Calculated properties

Ti5Rh4Pt in P4/mmm | PBEsol | elastic constant C33: 279.7 GPa | elastic constant C44: 60.38 GPa | Poisson's ratio (Hill average): 0.380 | longitudinal speed of sound in a polycrystal: 5.393 km/s | transverse speed of sound in a polycrystal: 2.369 km/s | elastic Debye temperature: 326.1 K
orthorhombic NbCuAl in Imma | r2SCAN | volume: 14.5 Å³ per atom
orthorhombic AgNa2AsS4 in Pmn2_1 | PBEsol | mean electron mass: 0.31 electron masses
rhombohedral BaMoH6 in R-3m | r2SCAN (remark: doubtful: it relaxed to a cell whose proportions differ from the given one's by over 8%) | volume: 11.7 Å³ per atom
MgMnSe2 in P-4m2, +1% biaxial strain in the (001) plane | PBEsol | net moment: 1.25 μB per atom
tetragonal CaHfN2 in I4_1/amd | r2SCAN | calculated band gap: 0.53 eV
hexagonal CaAs in P6_3/mmc, wurtzite-type initial configuration | r²SCAN+D3(BJ) | density of states within about 0.2 eV of the Fermi level: 1.512 states/eV per atom | mean Fermi velocity: 2.069 10⁵ m/s
monoclinic VPtS2Te2 in P2/m | rSCAN | net moment: 0.28 μB per atom
Mg5Cd in Amm2, on the lattice of Mg5In | HSEsol | calculated band gap: 0.00 eV
orthorhombic Co6Al5Si in Cmmm | HSEsol (remark: doubtful) | volume: 10.9 Å³ per atom
rhombohedral ZnIn4Sb4S in R3m | HSE06 | calculated smallest direct gap: 0.242 eV
rhombohedral Cs2SrS2O8 in R-3m | PBEsol | volume: 16.4 Å³ per atom
monoclinic Tl2HgSnS4 in C2 | MACE-MPA-0 (machine-learned potential) | energy of formation: -0.34 eV per atom
tetragonal Pb2CaNP in P4/mmm | BEEF-vdW | density of states within about 0.2 eV of the Fermi level: 0.374 states/eV per atom
Ba3As2N in P-62m | r2SCAN | density: 5.184 g/cm³ | mean distance to the nearest neighbour: 2.576 Å | lattice constant a: 8.189 Å | lattice constant c: 6.353 Å | mean distance from the N site to its first shell of neighbours: 1.563 Å
monoclinic Ga2Al2NP3 in Cm | PBEsol | volume: 17.4 Å³ per atom
tetragonal ordered AcLu2O4I0.5Br0.5 in I4/mmm | MACE-MPA-0+D3(BJ) (machine-learned potential) | elastic constant C11: 186.3 GPa | elastic constant C12: 51.41 GPa | elastic constant C13: 28.21 GPa | elastic constant C33: 124.8 GPa | elastic constant C44: -23.66 GPa
trigonal Mo2B (dimolybdenum boride) in P-31m | r2SCAN | density: 8.566 g/cm³ | mean distance to the nearest neighbour: 2.154 Å | lattice constant a: 5.340 Å | lattice constant c: 4.773 Å | mean distance from the B site to its 6 nearest neighbours: 2.156 Å [measured: Mo2B (I4/mcm): density 9.1 g/cm³]
Sr2Rh2Ni in Immm | WC | calculated band gap: 0.00 eV
tetragonal Rh8Au in I4/mmm | SevenNet-l3i5 (machine-learned potential) | energy of formation: 0.03 eV per atom
cubic Na3VTe4 in P-43m | HSE06 | density: 2.411 g/cm³ | mean distance to the nearest neighbour: 2.728 Å | lattice constant a: 7.572 Å | mean distance from the Na site to its 4 nearest neighbours: 3.107 Å
tetragonal Hf8NiCo3 in P4/mmm | PBEsol | net moment: 0.10 μB per atom
GeSi2C3 in P3m1 | r2SCAN (remark: doubtful: it includes the strain energy of another functional's geometry) | energy of formation: 0.60 eV per atom
tetragonal MnAg3 in P4/mmm, shear strain of +3.6% between the [110] and [001] directions | PBEsol | net moment: 0.00 μB per atom
rhombohedral VPt2Al4 in R-3m, uniaxially strained by +1% along [1-100] | r2SCAN (remark: not the ground state; doubtful: the result may have an error that comes from the set-up or the analysis) | largest spin moment on one atom: 2.322 μB
tetragonal Mg6RuS6O2 in I4/mmm | PBEsol+SOC | net moment: 0.13 μB per atom
Ga2AlN2P in P63mc | HSEsol | density of states within about 0.4 eV of the Fermi level: 0.035 states/eV per atom
cubic Be2Ge in Fm-3m | r2SCAN | density of states within about 0.2 eV of the Fermi level: 0.069 states/eV per atom
Ti2FePt9 in P4/mmm | r2SCAN (remark: not the ground state) | calculated band gap: 0.00 eV
cubic LiNbPtZn in F-43m | N12 (remark: doubtful) | static permittivity: 37.4
trigonal TiMo5 in P-3m1 | PBEsol | volume: 15.3 Å³ per atom
ordered GeSe0.5Te0.5, atomically thin sheet, ε_xx = +3%, other strain components zero, x ∥ shortest lattice vector | HSE06 | calculated smallest direct gap: 1.174 eV | hole mass (harmonic mean over directions): 0.156 m_e